* W(110) (clean) vs. a-SiO₂ (4.1 OH nm⁻²), initial uptake of tetraisopropoxohafnium after the inhibitor aniline (100 Pa; a layer with a one-molecule gap in each cell wherever it stays), precursor pressure of 10 Pa: transition-state theory on rev-vdW-DF2//r²SCAN+rVV10 (no better than guessing on published processes) (remark: this method missed its lab check on sticking probabilities; first steps on ideal surfaces, not a film's selectivity; one patch of a glass that a learned potential made; the slab has a lower form; this approach missed its lab check on selectivity; uptake on W(110) may be too high) log10 of the uptake rate on W(110) over that on SiO2 (150 °C) 0.0, log10 of the uptake rate on W(110) over that on SiO2 (250 °C) 0.0, log10 of the uptake rate on W(110) over that on SiO2 (350 °C) 0.2